Simulation summary

- rhombohedral BBa2GePt6 (R-3m): r2SCAN meta-GGA unscreened intraband plasma energy 3.10 eV, unscreened plasma energy (minimum over polarisation directions) 1.67 eV, ħω of the lowest plasmon 12.41 eV, fraction of incident sunlight absorbed by an opaque specimen 43 %, visible transmittance T_vis at a film thickness of 10 nm 26 %, hyperbolic spectral bandwidth Δ(ħω) 0.00 eV